First-principles data

monoclinic Pb6 S5 Se1 [C2/m] | r2SCAN | calculated energy band gap 0.68 eV